First-principles data

hydroxylated monoclinic HfO2(-111), with 2.3 terminal OH and 2.3 bridging OH per nm², band of the bend of OH bonded to Hf (one mode per cell) at the reacting site before the step O-H* + MoOCl4 → O-MoOCl3* + HCl, 1.3 nm² cell by r2SCAN+rVV10 (remark: other bonds also changed, which the equation doesn't show) → share of the assigned vibration in the band 79 %
hydroxylated (101) face of α-cristobalite SiO2 with 4.9 OH nm⁻² present as single silanols, band of the bend of OH bonded to Hf and Si (mixed with the bend of OH bonded to Hf; Hf-O stretch of OH bonded to Hf; the lower in wavenumber of 2 such; 2 modes per cell) at the reacting site before the step Hf-O-H* + SiMe3(NMe2) → Hf-O-SiMe3* + HNMe2 (earlier: HfCl4 binds at O-H and loses Cl as HCl, then H2O replaces the grafted group's Cl with OH, releasing HCl (three times)), cell area 1.6 nm² by r2SCAN+rVV10 (remark: less sure, as it couples to atoms that were held) → share of the assigned vibration in the band 41 %
β-Si3N4(0001) with 6.0 OH/nm² and 6.0 NH/nm², band of the symmetric Hf-N stretch of N bonded to two C and Hf (mixed with the rock of CH3 bonded to N; symmetric N-C stretch of CH3 bonded to N; one mode per cell) at the reacting site after the step O-H* + Hf(NMe2)4 → O-Hf(NMe2)3* + HNMe2, cell area 1.5 nm² by r2SCAN+rVV10 (remark: the product may have lower forms; less sure, as it couples to atoms that were held) → share of the assigned vibration in the band 44 %
bare Ru(0001), band of the rock of CH3 bonded to C (mixed with the antisymmetric N-C stretch of CH bonded to two C and N; the highest in wavenumber of 5 such; 2 modes per cell) at the reacting site after the step SiH3(NiPr2) → SiH3* + NiPr2*, 1.0 nm² cell by r2SCAN+rVV10 (remark: the product may have lower forms) → share of the assigned vibration in the band 50 %
Mo(110) (clean), band of the bend of CH bonded to two C and Mo (mixed with the C-C stretch of CH bonded to two C and Mo; bend of CH bonded to two C and two Mo; the higher in wavenumber of 2 such; one mode per cell) at the reacting site before the step C5H5* → C5H4* + H* (earlier: Cp is adsorbed alone), cell area 1.1 nm² by r2SCAN+rVV10 → share of the assigned vibration in the band 48 %